Calculated properties

Crystal	Case	Method	Remark	Result
Si0.5Ge0.5(100), with OH on each dimer's Si and H on its Ge, on alternate sides of the row	surface Si atom (bonded to O and 2 Ge, and to F of the adsorbate; 0.7 Å below the adsorbate-free surface's top heavy atom) beside reacted SF6 (split into F4S (with no bond to the surface) and 2 × F (on Si)), coverage 0.82 per nm²	r2SCAN on r2SCAN+rVV10 geometries	one random arrangement of the alloy; other products may be lower	Bader atomic charge q(Si) in the electronic ground state 1.78 e; Si Bader charge (core-hole state, incl. hole charge) 1.39 e
O2* splitting into 2 O* on Ru(10-15) precovered with 2.4 Me-amd per nm²	1.69 nm² cell, Me-amd: N,N'-dimethylacetamidinate	rev-vdW-DF2	-	d(O–O) at the saddle point for the bond being cleaved 1.53 Å; magnitude of the TS imaginary frequency with the slab atoms held fixed 356 cm⁻¹; net atomic Bader charges summed over the adsorbate in the transition state -0.96 e; ZPVE correction to the forward barrier height -0.03 eV
β-ZrF4(100) with one additional formula unit of ZrF4	reaction Zr* + 4 F* + N2H4(g) → ZrF4(N2H4)(g) at the added Zr atom (originally bonded to 6 F), 1.54 nm² cell	r2SCAN+rVV10	not checked against measurements	overall reaction energy, normalised to the number of atoms removed 0.92 eV
amorphous InZnO_x (In/Zn = 1/1)	Zn atom (bonded to 4 O at 1.87 to 2.11 Å), defect-free, quenched sample 5	r2SCAN with semicore states	such values missed their lab check; a learned potential made the glass	electric quadrupole interaction constant C_Q(⁶⁷Zn) 31.2 MHz
the gas-phase dissociative ionization e⁻ + PdF(acac) → PdF + acac⁺ (rearranged) + 2 e⁻	acac: acetylacetonato	ωB97M-V//ωB97X-D3(BJ)	not checked against measurements	thermodynamic energy threshold E_thr at 0 K 10.85 eV
Ge(111), with one H on each top Ge atom	etch step (*Ge)SiH2Cl + HCl(g) → *GeH + SiH2Cl2(g) (HCl breaking the last Si-Ge back bond), 1.25 nm² cell	r2SCAN+rVV10	this method missed its lab check on barriers	activation barrier relative to the adsorbed reactants 1.40 eV; E_TS (relative to separated reactants) 1.19 eV; reverse barrier from the adsorbed products 1.92 eV
antiparallel bilayer of H-WTe2 on GaS in AbbA BaB stacking	sites lettered from the bottom, anions in capitals, strained to a common lattice	r2SCAN+rVV10	not checked against measurements	E_v(K) vs. top-surface vacuum level -4.914 eV; layer 1 contribution to the VBM (layers counted from the bottom) 0.00 %; layer 2 contribution to the VBM (layers counted from the bottom) 100 %; K-valley conduction band edge E_c relative to the vacuum level on the upper side -3.788 eV; contribution of layer 1 from the bottom to the conduction band minimum 0.00 %; contribution of layer 2 from the bottom to the conduction band minimum 100 %
amorphous GaZnO_x (Ga/Zn = 1/2)	O atom (bonded to 1 Ga and 2 Zn; 3.44 Å from the defect) at interstitial H (charge +1; as a hydroxyl; nearest metals Ga at 2.4 Å, Zn at 2.4 Å, Zn at 2.5 Å, Zn at 2.9 Å and Zn at 3.0 Å)	r2SCAN meta-GGA	not checked against measurements; a learned potential made the glass; includes a lasting rearrangement of the glass; without the cell's charged background, about 0.2 eV higher per unit of positive charge; with the core hole its sign may differ	initial-state oxygen 1s core-electron binding energy minus its mean value in the film without defects -0.27 eV; initial-state contribution to the O 1s binding energy shift, referenced to the same atom with no defect present 0.10 eV